DFT results

Zirconium at the aluminum position in ordered Ga0.75Al0.25P (P-43m) (chemically ordered alloy) was studied in HSE06 hybrid DFT (remark: this method missed its lab check), where its most positive stable charge state equals 1 e and its lowest value of q among the stable charge states equals -1 e.

a shorted capacitor of polar (Pca21) Hf0.5Zr0.5O2 (001) between N-ended TiN(111) electrodes (8 cation planes thick, ordered alloy, rock-salt TiN strained to fit the film, abrupt single-domain model, polarization counted from cubic fluorite, with 1/2 O added for each outermost cation at its top interface, polarized away from the top interface) was studied in LDA on r2SCAN+rVV10 geometries (remark: not checked against measurements; an electrode reconstructed; an electrode reconstructed in the reference capacitor), where its top-contact Schottky barrier for electrons minus that of the stoichiometric contact equals 0.41 eV.

Within RPBE//r2SCAN+rVV10, the reaction Zn(C2H5)2(g) → ZnC2H5* + C2H5* (dissociative adsorption; ZnC2H5 goes to the As atom and C2H5 to the Ga atom) at two bonded surface atoms (bare Ga and bare As) on clean GaAs (110) (1.35 nm² supercell) (remark: not checked against measurements) is found to have a ΔE_ads before reaction (negative if bound) of 0.34 eV and an energy change on going from the separated reactants to the product of -0.34 eV.

Within DD-PBE0 on HSE06 geometries, an indium–iron defect pair (In(Ga)–Fe(Ga)) in monoclinic gallium oxide (charge +1, spin 2, on the Ga site with 6 O at a mean 2.00 Å and the Ga site with 6 O at a mean 2.00 Å, about C1 symmetry, nucleus: Ga with 6 O at 1.91 to 2.13 Å, 3.03 Å from the atom with the most spin) (remark: the ground state is unsure) is found to have a CQ(⁶⁹Ga) of 13.6 MHz and a site spin magnetisation (Voronoi-cell integration) of 0.004 electrons.